First-principles data

When Ca2Au3Si (Cm) is calculated with r2SCAN, the Im ε_inter at ħω = 0.5 eV is 35, the Im ε_inter at ħω = 0.75 eV is 30, the Im ε_inter at ħω = 1 eV is 25, the Im ε_inter at ħω = 1.25 eV is 29, the Im ε_inter at ħω = 1.5 eV is 25 and the Im ε_inter at ħω = 2 eV is 16.